## amorphous Ga-Zn mixed oxide with a molar Ga-to-Zn ratio of 5:1, Ga atom (bonded to 4 O; 3.74 Å from the defect) at interstitial H (charge -1; as H on metal; nearest metals Zn at 1.7 Å, Ga at 1.7 Å, Ga at 2.6 Å, Ga at 2.6 Å and Ga at 3.3 Å)
LAK on r2SCAN geometries results
remark: such values missed their lab check; a learned potential made the glass; usually not the lowest form at this charge
quadrupole coupling C_Q of ⁷¹Ga: 31.4 MHz

## amorphous Ga-Zn mixed oxide with a molar Ga-to-Zn ratio of 2:1, Ga atom (bonded to 4 O at 1.83 to 1.88 Å), pristine, quenched model 6
LAK on r2SCAN geometries results
remark: such values missed their lab check; a learned potential made the glass
quadrupole coupling C_Q of ⁷¹Ga: -21.2 MHz